Zr2V3Ir (R-3m), Ta substituting for V, 1 in 12 by DFT (PBEsol) -> electronic DOS in a window of about ±0.4 eV centered on the Fermi energy 0.881 states/eV per atom
PtAlO4 (Pmmm, #47) by DFT (PBEsol) -> electronic DOS in a window of about ±0.4 eV centered on the Fermi energy 0.507 states/eV per atom
TaNb2Fe8Al (P3m1, #156), point defect Cu(Fe) (site 2 of 4), 1-in-24 replacement by r2SCAN+rVV10 -> electronic DOS in a window of about ±0.4 eV centered on the Fermi energy 0.771 states/eV per atom, spin polarisation in the vicinity of the Fermi level 15.16 %, total magnetization of the cell 43.79 μ_B, largest local magnetic moment (spin contribution) 2.466 μ_B
Mo2Ga2C (P6_3/mmc, #194), point defect Re(Mo), 1-in-16 replacement by DFT (PBEsol) -> electronic DOS in a window of about ±0.4 eV centered on the Fermi energy 0.396 states/eV per atom
La2Rh4GaAs3 (C222, #21), point defect Pd(Rh) (site 2 of 3), 1-in-12 replacement by WC -> electronic DOS in a window of about ±0.4 eV centered on the Fermi energy 0.655 states/eV per atom
sudovikovite (platinum diselenide), point defect Hf(Pt), 1-in-9 replacement by r2SCAN+rVV10 -> electronic DOS in a window of about ±0.4 eV centered on the Fermi energy 0.077 states/eV per atom
Sr2Au3Bi (Fmmm, #69), point defect Au(i)^{0}, supercell of 36 atoms by r2SCAN+D3(BJ)-ATM -> electronic DOS in a window of about ±0.4 eV centered on the Fermi energy 0.279 states/eV per atom
Nb5Cr (Cmmm, #65), point defect H(i)^{0}, supercell of 24 atoms by v2-sregTM -> electronic DOS in a window of about ±0.4 eV centered on the Fermi energy 1.147 states/eV per atom